Simulation summary

crystal & case & method & remark & result \\
\hline
gaseous InBr3(py) & py: pyridine & PBE0-D3(BJ) & - & In-Br internuclear separation (center-ligand) 2.473 Å; In-N internuclear separation (center-ligand) 2.266 Å; central In atomic charge from intrinsic atomic orbitals 0.78 e; atoms-in-molecules (AIM) charge of the central In atom 1.50 e \\
Si32C16O48H32 supercell representing OSG (SiCOH) with one CH2 bridge per three oxygen bridges & one NH3 molecule, at one cell's bottleneck, in a ring of 9 Si, 3 C and 6 O atoms, centred 2.07 Å from the nearest atom of the undisturbed glass, closest contact H to O 1.94 Å & r2SCAN+rVV10 & not checked against measurements; the glass is a bond-switching model & permeation barrier (highest point on the lowest-barrier path through the glass, relative to the free gas) 0.27 eV; percolation barrier for diffusion through the glass, measured from the deepest site 0.75 eV; change in the permeation barrier due to zero-point motion 0.09 eV \\
gas-phase reaction MoH2Cp2 + Si(OSiH3)3 → MoHCp2 + SiH(OSiH3)3 & second reactant: a molecular model of an E′ centre, which is a threefold Si with an unpaired electron; surface modeled: silica & ωB97X-D3(BJ) & - & ΔrS(298 K, 1 bar) -16.9 J/(mol K); ΣZPE(products) − ΣZPE(reactants) 1.5 kJ mol⁻¹ \\
O3 on Ru(0001) with 9.8 preadsorbed O atoms per nm² & 1.02 nm² cell & rev-vdW-DF2 & an adsorbed state may be short-lived; it may split as it lands & q_Bader(ads) -0.78 e; adsorption-induced work function change 0.17 eV; wavenumber of the stiffest harmonic adsorbate mode 813 cm^-1 \\
amorphous In-Ga-Zn oxide (In:Ga:Zn = 2:1:1) & O atom (bonded to 2 In and 1 Ga; 3.05 Å from the defect) at interstitial H (charge -1; as H on metal; nearest metals In at 1.7 Å, Zn at 2.3 Å, Ga at 3.0 Å, In at 3.4 Å and In at 3.4 Å) & HSE06 on r2SCAN geometries & such values missed their lab check; a learned potential made the glass; usually not the lowest form at this charge & NQCC C_Q for ¹⁷O 4.73 MHz \\
a-In-Zn-O (cation ratio In:Zn = 2:1) & O atom (bonded to 2 In and 1 Zn; 3.22 Å from the defect) at an O vacancy holding one H (charge -1; as H on metal; the missing O was bonded to 3 In and 1 Zn; nearest metals In at 1.8 Å, In at 2.0 Å, Zn at 2.1 Å, In at 3.2 Å and In at 3.4 Å) & LAK on r2SCAN geometries & such values missed their lab check; a learned potential made the glass; it may ionize in a larger cell; metals trap two of the electrons, and in HSE06 such forms are almost never as stable as charge +1; includes a lasting rearrangement of the glass & NQCC C_Q for ¹⁷O 4.31 MHz \\
the aqueous cleavage of the Ge-Si bond of Ge(SiH3)(OH)2-SiH3 (a cluster model of SiGe) by H2F3⁻ & 3 further explicit waters, etchant at 1 mol/L, direct path with no adduct & r2SCAN-D4/SMD//B3LYP-D4 & this method missed its lab check; the change with temperature is unreliable; ωB97M-V's barriers for Ge and SiGe are far above those from measured etch rates & base-10 logarithm of the per-bond Eyring rate in s⁻¹ at 80 °C and an etchant concentration of 1 mol L⁻¹ -7.6 \\
amorphous InGaZnO_x (In/Ga/Zn molar ratio 2/2/1) & hydroxyl's O at interstitial H (charge +1) & HSE06 ΔSCF on r2SCAN geometries & a learned potential made the glass; some sites include a lasting rearrangement of the glass & dispersion (1 s.d.) of oxygen 1s core-level shifts among 32 sites 0.37 eV \\